Simulation summary

LaSbS3 (Pna21)
functional: DFT (r2SCAN)
density: 4.86 g/cm^3
signed distance to the hull of all other phases (positive above): 30 meV/atom
cohesion energy: 4.45 eV atom⁻¹

RuGdO4 (C2/c, #15)
functional: hybrid DFT (HSE06)
calculated band gap: 2.20 eV

TaHf4N4 (I4/m, #87), compare: mixture
functional: DFT (LDA)
volume in the local-density approximation: 12.03 Å³/atom
E_f (LDA): -1.837 eV atom⁻¹

Ba3O2Br (P2_1/m, #11)
functional: DFT (r2SCAN)
atomic volume: 34.0 Å³/atom

Nb7Li24PO32 (R3m, #160)
functional: hybrid DFT (HSE06)
net magnetic moment μ: 0.00 μB/atom

LuAlO3 (Pnma)
functional: a learned potential, on slabs that it relaxed and DFT didn't
mean surface energy γ of the equilibrium morphology (slabs relaxed by ML force field, not by DFT): 1.93 J m⁻²
area fraction of the dominant facet family in the Wulff shape (MLIP-relaxed slabs, no DFT relaxation): 52 %
equilibrium morphology flatness from MLFF-optimised slabs without DFT re-optimisation: 1.04
elongation of the equilibrium crystal shape from slabs relaxed with a machine-learned potential rather than DFT: 1.04
Wulff particle sphericity Ψ (surface slabs relaxed by a machine-learning force field, not DFT): 0.938

Cu2CdSnSe2S2 (C2)
functional: r²SCAN+rVV10
net magnetic moment μ: 0.00 μB/atom

SbSiTe3 (R-3, #148), neutral tellurium vacancy
functional: DFT (r2SCAN)
net magnetic moment of the vacancy supercell relative to the pristine supercell: 0.00 μ_B

TlVCl3 (P63/mmc)
functional: r²SCAN+rVV10
atomic volume: 24.0 Å³/atom

BeCd4Te5 (R3m, #160)
functional: DFT (r2SCAN)
atomic volume: 32.8 Å³/atom

GeSb2S4 (R3m, #160)
functional: hybrid DFT (HSE06)
calculated minimum direct band gap: 0.24 eV
calculated energy gap including spin-orbit interaction: 0.13 eV

MgAg2GeS4 (I-4, #82)
functional: DD-RSH-CAM with spin-orbit coupling
calculated band gap: 3.08 eV